Simulation summary

Sc2IrAgGa4 (space group Amm2)
functional: DFT-r2SCAN
distance between the nearest iridium and gallium atoms: 2.55 Å
nearest-neighbour spacing d(Ga–Ga): 2.56 Å
distance between the nearest silver and gallium atoms: 2.60 Å
distance between the nearest scandium and iridium atoms: 2.81 Å
distance between the nearest scandium and silver atoms: 2.84 Å

Dy2OsB6 (space group Pbam)
functional: DFT-r2SCAN
elastic shear modulus: 201 GPa
Young's modulus: 463 GPa
Poisson's ratio (μ): 0.15
crystallographic density Dx: 10 g/cc
bulk modulus −V(∂P/∂V): 220 GPa
universal elastic anisotropy (AU): 0.04

Tl2Ni2O5 (space group P4/mmm)
functional: r2SCAN+U
O 2p orbital occupancy per atom: 5.0
occupied O 2p band centre relative to EF: -3.02 eV

FeCrO2Cl2 (space group Pmm2)
functional: DFT-HSE06
calculated bandgap energy: 2.71 eV